Calculated properties

* Sn5GeSi2 (Cm): r2SCAN meta-GGA energy of formation 0.11 eV/atom
* Hf2P (P-62m), +1.5% biaxial strain in the (0001) plane: PW91 density of states within about 0.2 eV of the Fermi level 0.816 states/eV per atom
* Zn3InGaO6 (R3m): DFT-LDA hole mass (harmonic mean over directions) 0.508 m_e
* MoWSe4, 2D sheet: DFT (PBEsol) mean distance to the nearest neighbour 2.520 Å, height between the outermost atoms 3.339 Å, lattice constant a 3.272 Å, lattice constant b 5.668 Å, mean distance from the Se site to its 3 nearest neighbours 2.521 Å
* Hf3SiO8 (Cmmm): r2SCAN meta-GGA (remark: doubtful: it includes the strain energy of another functional's geometry) energy of formation -3.54 eV/atom
* MoSnCu2S6 (R3): r2SCAN meta-GGA density of states within about 0.2 eV of the Fermi level 0.284 states/eV per atom
* In5P2As2Sb (Imm2), (001) biaxial strain, ε = -1.5%: PET-OMAD-S+D3(BJ) (machine-learned potential) energy relative to the unstrained cell 2.522 meV/atom, mean in-plane stress, positive in tension -1.002 GPa
* wurtzite ZnS (P63mc): DFT (PBEsol) energy of formation -0.81 eV/atom; vs measured: ZnS (zinc blende, F-43m): formation enthalpy -49.2 kcal/mol (298 K)
* lutetium orthoniobate (Cmmm): SevenNet-l3i5 (machine-learned potential) energy of formation -3.02 eV/atom
* PbCd2P2 (P-4m2), in the Mg2PbP2 lattice: DFT (PBE) mean distance to the nearest neighbour 2.769 Å, mean distance from the Cd site to its 5 nearest neighbours 2.727 Å
* AlScN2 (R-3m), uniaxial [11-20] strain of +1%: AM05 (remark: doubtful) mean electron mass 0.35 m_e
* MoCrW2O12 (Imm2), under 8 GPa pressure: DFT (PBEsol) lattice constant a 7.295 Å, lattice constant b 7.315 Å, lattice constant c 7.728 Å, density 5.699 g/cm³, mean distance to the nearest neighbour 1.764 Å, shortest distance from Mo to its first shell of neighbours 1.740 Å
* Zn3SeTe2 (Imm2): PET-OMat-S (machine-learned potential) lowest optical phonon at the zone centre (negative if imaginary) 49.70 cm⁻¹
* NiZrF6 (Fm-3m): HSE06 hybrid DFT largest spin moment on one atom 1.788 μB
* Co3Pt2Pd (P4/mmm), -0.8% uniaxial strain along [110]: DFT (PBEsol) density of states within about 0.2 eV of the Fermi level 1.128 states/eV per atom, spin polarisation near the Fermi level -67.72 %, largest spin moment on one atom 1.847 μB, uniaxial stress, positive in tension -1.680 GPa
* CuAgCo2 (P-6m2): DFT (PBE) calculated band gap 0.00 eV
* Zr4C3N (R-3m): DFT (PBEsol) density of states within about 0.2 eV of the Fermi level 0.171 states/eV per atom
* NaCl-type tin antimonide: DFT (PBEsol) density of states within about 0.2 eV of the Fermi level 0.448 states/eV per atom, mean Fermi velocity 13.39 10⁵ m/s
* TiZrHfN3 (C2/m), (001) biaxial strain, ε = -0.5%: PET-OMat-S (machine-learned potential) volume 11.1 Å³/atom
* Ge3Si (P-4m2): DFT-LDA energy of formation 0.01 eV/atom
* GeSi2N4 (P21/m), +3% shear strain between [010] and [100]: GFN1-xTB (tight binding) mean electron mass 0.98 m_e
* Ti3ZrO8 (C2/m): DFT-LDA lattice constant a 9.191 Å, lattice constant b 6.012 Å, lattice constant c 4.629 Å, density 4.711 g/cm³, mean distance to the nearest neighbour 1.946 Å, β of the conventional cell 90.50 °
* Cd2SSe (P3m1): r2SCAN meta-GGA calculated smallest direct gap 1.051 eV
* Ta2TiVSi4 (P2/m): DFT (PBEsol) mean distance from the Si site to its 6 nearest neighbours 2.514 Å